Calculated properties

InGaZnO4 (amorphous), Ga atom (bonded to 4 O; 3.26 Å from the defect) at an O vacancy holding two H (charge +2; as one H on metal and a hydroxyl; the missing O was bonded to 3 In and 1 Zn; nearest metals In at 1.8 Å, Zn at 2.0 Å, In at 2.4 Å, In at 2.6 Å and Ga at 3.5 Å) | r²SCAN (remark: such values missed their lab check; a learned potential made the glass; includes a lasting rearrangement of the glass) | NQCC C_Q for Ga-71: 12.4 MHz | asymmetry parameter of the nuclear quadrupole interaction: 0.27
baddeleyite-type hafnia, carbon-fluorine pair (C_O–F_O), charge +2, at a 3-fold site of O, C1 symmetry, local vibrational mode: the only one, mainly a stretch of O-C | RPBE at r²SCAN's lattice (remark: its lab check passed, but had no case like this) | harmonic vibrational wavenumber: 899 1/cm
Ge(111), with one Cl on each top Ge atom, etch step (*Ge)GeCl3 + HCl(g) → *GeH + GeCl4(g) (HCl breaking the last Ge-Ge back bond; once the site has reacted with 2 HCl), 1.25 nm² cell | r²SCAN+rVV10 (remark: this method missed its lab check on barriers; a barrierless path may exist; a lower path may exist; includes the strain of a crowded layer; its electronic state is in doubt; other bonds change too) | intrinsic activation energy (relative to the adsorbed reactant): 2.46 eV | relative energy of the transition state, with the separated reactants as zero: 2.28 eV | energy barrier of the back reaction from the adsorbed products: 4.08 eV | max_(i<j) (Ej − Ei) along the reaction path, including desorption: 2.46 eV
Mn solute at the Σ7(21-30)[0001] STGB in hcp Ru, substituting on the most compressed Ru site, one solute atom per 0.61 nm² | r²SCAN (remark: this method missed its lab check) | segregation energy relative to a substitutional site in bulk Ru (negative = favorable segregation): -0.42 eV
C-type scandia, vacancy-hydrogen pair (V_O–H_i), in its lowest form at each charge | DD-r²SCAN (remark: not checked against measurements) | lowest principal value of the defect elastic dipole, q = -1, Fermi energy at the valence-band maximum (expansion positive): 1.8 eV | middle eigenvalue of the elastic dipole tensor, charge state -1, EF at the valence band maximum (positive for lattice expansion): 2.7 eV | highest elastic dipole principal value for the defect with charge -1, Fermi level at the top of the valence band (expansion positive): 5.6 eV
CsCl-type nickel monoaluminide, manganese at the nickel position | RPBE (remark: not checked against measurements) | principal value of the isotropic elastic dipole tensor, P (positive = expansive): 0.7 eV
amorphous GaZnO_x (Ga/Zn = 1/1), O atom (bonded to 1 Ga and 3 Zn; 3.11 Å from the defect) at an O vacancy (charge 0; the missing O was bonded to 2 Ga and 1 Zn; nearest metals Ga at 1.4 Å, Zn at 1.8 Å, Ga at 2.1 Å, Ga at 3.3 Å and Zn at 3.3 Å) | HSE06 on r²SCAN geometries (remark: such values missed their lab check; a learned potential made the glass) | ¹⁷O C_Q: -3.66 MHz
rutile (titanium dioxide), carbon at the oxygen position, in the growth that favours it most, with chemical potentials relative to the elements of 0 eV for C and -3.71 eV for O | r²SCAN with HSE06 band edges (remark: an unsure finite-size correction; not checked against measurements) | formation energy at the VBM for charge state +6: -12.78 eV | formation energy (EF = Eg/2): -2.64 eV
H–Si(111) (one H on each surface Si), ordered monolayer of the alkyne C12H5F17 (Si-H* + R-C≡CH → Si-CH=CHR*, R = 1H,1H,2H,2H-perfluorodecyl), 3.13 molecules per nm², 2 per cell | rev-vdW-DF2 (remark: not checked against measurements) | energy change per molecule on reaction of the gas with the uncoated surface (negative if energy is released): -2.73 eV | area-normalized reaction energy with respect to the uncoated substrate and the vapor (negative values favorable): -8.5 eV/nm²
unsupported (10-10) slab of corundum-type α-Al2O3 (space group R-3c) containing 12 cation layers, indexed on a 4.8 × 4.8 × 13.0 Å cell, with 3 HCl taken up on each face per 62 Å² cell | r²SCAN+rVV10 (remark: not checked against measurements) | γ_surf (mean of both faces, relative to the crystal and free HCl at 0 K): 0.9 J m-2 | energy relative to bulk corundum (α phase, R-3c) and isolated HCl at 0 K: 152.0 meV per cation | integral adsorption energy per HCl, starting from the uncovered film (negative for exothermic uptake): -2.191 eV
the gas-phase dissociative electron attachment e⁻ + Nb(O)H2 → Nb(O)H + H⁻ | PBE0-D3(BJ)//ωB97X-D3(BJ) (remark: not checked against measurements) | thermochemical reaction threshold ΔE(0 K): 2.18 eV
non-crystalline SiO2 with 4.1 surface OH per nm², reaction O-H* + (O)2SiCl2* → (O)3SiCl* + HCl (later ligand exchange; following O-H* + SiCl4 → O-SiCl3* + HCl and then O-H* + O-SiCl3* → (O)2SiCl2* + HCl; the grafted Si is bonded to two O of the surface), 1.45 nm² cell | HSE06-D3(BJ)//r²SCAN+rVV10 (remark: r2SCAN+rVV10 missed its lab check on barriers; a higher saddle may lie on the way; may be largely strain; one patch of a glass that a learned potential made) | Ea: 2.05 eV | reverse barrier height with respect to the products in their adsorbed state: 1.21 eV
rhodium metal (Fm-3m), free-standing 0.4 nm thick (110) film, 3 atomic layers, 300 K, current along [001] | PBEsol on rescaled r²SCAN geometries (remark: not checked against measurements; functionals differ widely on its moments) | ballistic-limit G/W (chemical potential shift Δμ = -0.2 eV): 6.78 G₀/nm | ballistic-limit G/W (chemical potential shift Δμ = -0.1 eV): 6.53 G₀/nm | ballistic-limit G/W (chemical potential shift Δμ = +0.1 eV): 9.75 G₀/nm | ballistic-limit G/W (chemical potential shift Δμ = +0.2 eV): 10.7 G₀/nm
indium phosphide, aluminum at an interstitial site | r²SCAN+rVV10 | Bader charge of the Al atom in charge state +3: 2.18 e | Bader charge of the Al atom in charge state +2: 1.97 e | Bader charge of the Al atom in charge state +1: 1.76 e
gaseous C2F3, name: trifluorovinyl radical | PBE0-D3(BJ)//ωB97X-D3(BJ) (remark: a ground state's spin is unsure) | adiabatic ionisation energy: 9.83 eV
silver, substitutional lithium dopant | RPBE (remark: the same calculation in PBEsol missed its lab check) | principal value of the isotropic elastic dipole tensor, P (positive = expansive): -1.1 eV
H2* + Br* → HBr* + H* on the mixed aluminum–scandium-terminated (111) surface of Al3Sc | harmonic transition-state theory on rev-vdW-DF2 (remark: this method missed its lab check on barriers) | log10 of the forward rate constant in site⁻¹ s⁻¹ at 200 °C and unit coverages: -1.2 | log10 of the forward rate constant in site⁻¹ s⁻¹ at 300 °C and unit coverages: 1.3 | log10 of the forward rate constant in site⁻¹ s⁻¹ at 400 °C and unit coverages: 3.0 | log10(k_rev/s⁻¹) at 300 °C, per site at unit coverages: 12.4
gas-phase dissociation AlCpH2 → AlH2 + Cp | B2GP-PLYP-D3(BJ)//ωB97X-D3(BJ) (remark: not checked against measurements) | energy required to break the bond at T = 0 K: 3.38 eV
orthorhombic copper germanium selenide (Imm2), r2SCAN structure, axes a < c < b | r²SCAN with spin–orbit coupling + Boltzmann transport with a constant mean free path (remark: the same calculation in r2SCAN missed its lab check; it has a gap, or nearly one, in some functional, so may be no metal; a component's sign depends on the scattering that is assumed; so anisotropic that a polycrystal's value can lie far from the mean) | normal Hall coefficient at 295 K (low field along a, negative for n-type conduction): -95.5 ×10⁻¹⁰ m³/C | weak-field ordinary Hall coefficient at 295 K with the magnetic field along the b axis: 55.2 ×10⁻¹⁰ m³/C | ordinary part of the weak-field Hall coefficient at 295 K for H//c (RH < 0 if electron-like): -85.5 ×10⁻¹⁰ m³/C | orientation-averaged normal Hall coefficient at 295 K (low field, negative for n-type conduction): -41.9 ×10⁻¹⁰ m³/C
aqueous cleavage of the Si-Si bond of Si(OSiH3)(SiH3)(OH)-SiH3 (a cluster model of silicon with oxygen) by water, 3 further explicit waters, in pure water, associative path | ωB97M-V/SMD//B3LYP-D4 (remark: this method missed its lab check) | gas-phase electronic contribution to ΔG‡ at 25 °C: 89.9 kJ mol⁻¹ | continuum solvation contribution to the Gibbs energy of activation at 25 °C: -50.7 kJ mol⁻¹ | zero-point component ΔE_ZPE of the Gibbs activation energy at 25 °C: 2.0 kJ mol⁻¹ | thermal enthalpy contribution to the Gibbs free energy of activation at 25 °C: -3.3 kJ mol⁻¹ | −TΔS contribution to ΔG‡ at 25 °C: 49.8 kJ mol⁻¹
Ir(111) with one fcc-bound O atom per four top-layer Ir atoms (2×2 periodicity), Ti atom (bonded to 4 Cl, and to O of the surface) of intact adsorbed TiCl4, coverage 0.98 per nm² | r²SCAN ΔSCF on r²SCAN+rVV10 geometries (remark: not checked against measurements; less sure for a transition metal in a compound) | Ti 2p3/2 binding energy shift relative to Ti bonded to 4 Cl in gas-phase TiCl4, with the work function of the adsorbate-free surface added: -3.45 eV | titanium 2p3/2 chemical shift (initial-state part, relative to titanium bonded to 4 Cl in TiCl4 vapour, after adding the work function of the surface without adsorbates): 0.02 eV | Ti 2p3/2 binding-energy shift due to final-state effects, relative to titanium bonded to 4 chlorine atoms in gaseous TiCl4, after adding the work function of the surface without adsorbates: -3.47 eV
acid hydrolysis of the Si–N bond in the silicon nitride cluster model Si(NH2)3-NH2 by H3O⁺ in aqueous solution, 3 further explicit waters, etchant at 1 mol/L, associative path | r²SCAN-D4/SMD//B3LYP-D4 (remark: this method missed its lab check; the change with temperature is unreliable; ωB97M-V's Si-N barriers are far below those from measured etch rates) | log₁₀(k_TST/s⁻¹) per bond (80 °C, [etchant] = 1 M): 6.9 | log₁₀(k_TST/s⁻¹) per bond (160 °C, [etchant] = 1 M): 8.3
Ru-doped Σ13 (510)[001] symmetric tilt grain boundary in bcc Mo, one solute atom per 0.76 nm² | r²SCAN (remark: only its sign was checked against measurements) | effect of solute on work of separation, per solute atom, Rice-Wang (positive = cohesion-enhancing, negative = embrittling), without solute rearrangement to other surface sites: -0.21 eV | change in ideal work of separation per area, solute remaining where cleavage leaves it: -0.04 J m-2
amorphous Si3N4 with 4.3 NH2 and 4.3 NH per nm², etch step (*N)3SiF + HF(g) → (*N)2SiF2 + *NH (HF breaking the Si-N back bond), at the Si that starts bonded to F at 1.61, N at 1.74, N at 1.74 and N at 1.75 Å, whose 1.75 Å bond breaks, 1.16 nm² cell | HSE06-D3(BJ)//r²SCAN+rVV10 (remark: not checked against measurements; its edge-sharing tetrahedra may be unusually reactive; one patch of a glass that a learned potential made; one site of one small amorphous model; the surface is metastable, as it has a lower form) | E(product) − E(separated reactants): 0.60 eV
L10 TiAl(101) / 7 atomic planes of Ta-terminated rock-salt TaN(111) / L10 TiAl(101) junction, listed from the bottom up, matched at 8:13:8 surface cells, strained by up to 1.2%, each crystal's close-packed rows turned from the last one's by 14° then 14°, the two leads aligned | PBEsol + Landauer transport (remark: the same calculation in r2SCAN missed its lab check on sharp joins of pure metals; an idealized interface; its magnetic state is unsure) | spin-up specific resistance: 4.93 fΩ m² | spin-down areal resistance: 4.93 fΩ m²
TiN (Fm-3m), V on Ti's site at the top of the slip by 1/2[1-10] on (110) | PBEsol on r²SCAN geometries (remark: not checked against measurements; this method finds another magnetic state) | segregation energy at the site closest to the fault plane (negative = bound): -0.279 eV
clean (010)-oriented NiSi surface (Pnma convention, b shorter than a and c), Si atom (bonded to O and 3 C) of intact adsorbed SiMe3(OMe), coverage 0.89 per nm² | r²SCAN ΔSCF on r²SCAN+rVV10 geometries (remark: not checked against measurements; the thin slab distorts; the surface is metastable, as it has a lower form; the hole is probably overscreened in this small cell) | core-level Si 2p3/2 binding-energy shift (relative to Si bonded to O and 3 C in gaseous SiMe3(OMe), after adding the adsorbate-free surface's work function): 0.58 eV | final-state (screening) part of the Si 2p3/2 shift (relative to Si bonded to O and 3 C in gaseous SiMe3(OMe), after adding the adsorbate-free surface's work function): -1.71 eV
breakup of surface-bound SiH4 into an adsorbed SiH3 fragment and one hydrogen adatom on the scandium/silicon-terminated (010) face of ScSi (c the shortest axis, b the longest) | harmonic transition-state theory on RPBE//rev-vdW-DF2 | log₁₀ of the forward rate constant kf (s⁻¹) at 200 °C: 10.3 | log₁₀ of the forward rate constant kf (s⁻¹) at 300 °C: 10.7 | log₁₀ of the forward rate constant kf (s⁻¹) at 400 °C: 11.0 | log10(k_rev/s⁻¹) at 300 °C, per site at unit coverages: 7.5 | log10 of the reaction probability per incident gas molecule at 300 °C: -0.1